DFT results

Crystal	Symmetry	System	Theory	Remark	Weakest principal silicon-29 hyperfine coupling [MHz]	²⁹Si A-tensor principal component of second-largest magnitude [MHz]	Largest-magnitude principal value of the ²⁹Si hyperfine tensor [MHz]
beta-Si3N4	P63/m	Si on N's site next to Ti on Si's site, charge +3, spin 1, on the N site with 3 Si at a mean 1.74 Å, about Cs symmetry, nucleus: Si with 4 N at 1.70 to 1.79 Å, 3.13 Å from the atom with the most spin, mean of 2 alike	HSE06	the isotropic part lacks core polarization	-1.58	-1.60	-2.93
zinc-blende silicon carbide	-	(B(C) + V(C)) complex, 3C polytype, charge 0, spin 1/2, about Cs symmetry, nucleus: Si with 3 C at 1.86 to 1.91 Å, 3.19 Å from the atom with the most spin, mean of 2 alike	HSE06	the isotropic part lacks core polarization	-94.8	-97.3	-144
diamond cubic silicon	Fd-3m, #227	(Bi(Si) + V(Si)) complex, charge +1, spin 1, about Cs symmetry, nucleus: Si with 4 Si at 2.35 to 2.36 Å, 3.82 Å from the atom with the most spin, mean of 4 alike	HSE06	the ground state is unsure; the isotropic part lacks core polarization	-8.50	-8.84	-14.8
α-quartz SiO2	P3221	Ga on Si's site next to Ga on Si's site, charge -1, spin 1/2, about C1 symmetry, nucleus: Si with 4 O at 1.59 to 1.62 Å, 3.99 Å from the atom with the most spin	HSE06	the isotropic part lacks core polarization	0.02	0.67	0.91